First-principles data

Compound, System, Method, Density of states within about 0.2 eV of the Fermi energy [states/eV per atom]
Pd7Ag2, "(10-11) surface slab, slab thickness ca. 11 Å, Miller indices {311} in the underlying cubic lattice, Li substitution at the outermost Ag positions", PBEsol, 1.382